crystal, space group, case, method, remark, result
HfSn2PtSe8, Cm, "sheet, 2 layers", rev-vdW-DF2, -, electron affinity (EA) 5.34 eV
CsGeBiBr6, P312, "substitutional sulfur impurity at the bromine site, 1 in 18", r²SCAN, doubtful: it includes the strain energy of another functional's geometry, substitutional energy 1.58 eV
Cd4SSe2Te, Amm2, -, HSE, -, calculated widest band gap in the vicinity of the Fermi level 1.046 eV; calculated highest occupied to lowest unoccupied eigenvalue gap 1.046 eV
Zr4Nb2C3N3, C2/m, "neutral carbon monovacancy (site 2 of 2), 36-atom cell, from the pure elements", GGA-PBEsol, -, formation energy 1.43 eV
CsAgCdTe2, I-4m2, "(100) surface, 6.8 Å film", GGA-PBEsol, -, surface energy per unit area 0.35 J m-2
GdScCu8Ga2, P-4m2, -, r²SCAN, -, density of electronic states g(E) within roughly 0.4 eV on either side of the Fermi level 0.211 states/eV per atom; spin polarisation near the Fermi level -4.24 %; max. atomic spin moment m_s 6.813 Bohr magnetons
LaYIrGa(010) surface, Amm2, 8.3 Å film, GGA-PBEsol, -, calculated energy band gap 0.00 eV
BaCuPS4(100) surface, I-4, 10.1 Å film, AM05, -, electron affinity (EA) 2.52 eV
Sr2PdGa3(11-20) surface, P-6m2, 6.5 Å film, r²SCAN, -, vacuum work function 3.45 eV
CaMgZn2Al2, P-3m1, "Ag substituting for Zn, 1 in 12", GGA-PBEsol, -, substitutional energy -0.15 eV
In2GaP2As(10-10) surface, P-3m1, 9.9 Å film, r²SCAN, -, calculated energy band gap 0.00 eV
W4STe7, P3m1, "substitutional iodine impurity at the tellurium site (site 1 of 7), 1 in 28", r2SCAN+rVV10, -, calculated highest occupied to lowest unoccupied eigenvalue gap 0.000 eV